Simulation summary

## Au$_2$Pd$_5$Sb (space group I4/mmm)
PET-OMat-S (machine-learned potential) results
min. optical phonon freq. at Γ (imag. as negative): 78.54 cm^-1

## ZnCoIr$_2$ (space group P4mm)
SevenNet-l3i5 (machine-learned potential) results
min. optical phonon freq. at Γ (imag. as negative): 101.9 cm^-1

## AlAu$_6$MgBa$_2$ (space group R$\bar{3}$m)
PBEsol results
min. optical phonon freq. at Γ (imag. as negative): 25.74 cm^-1

## Ga$_2$CuTe$_4$ (space group I$\bar{4}$2m)
PET-OMAD-S (machine-learned potential) results
min. optical phonon freq. at Γ (imag. as negative): 59.80 cm^-1

## Pd$_5$S$_2$ (space group C2/c)
PET-OMAD-S (machine-learned potential) results
min. optical phonon freq. at Γ (imag. as negative): 57.61 cm^-1

## Mn8N (space group Fm-3m)
PBEsol results
remark: doubtful
min. optical phonon freq. at Γ (imag. as negative): 117.9 cm^-1

## Hf3Ir3GaGe2 (space group P-62m)
PET-OMAD-S (machine-learned potential) results
min. optical phonon freq. at Γ (imag. as negative): 17.30 cm^-1

## calcium zirconate (CaZrO$_3$) (space group R3c)
rigid-ion Morse (force field) results
min. optical phonon freq. at Γ (imag. as negative): 158.1 cm^-1